First-principles data

| Formula | Symmetry | Method | Mean Bader basin volume (Ba) [Å³] | Mean Bader basin volume (Ag) [Å³] | Mean Bader basin volume (Al) [Å³] |
|---|---|---|---|---|---|
| BaAg2Al | R-3m | r²SCAN | 31.2 | 28.3 | 19.8 |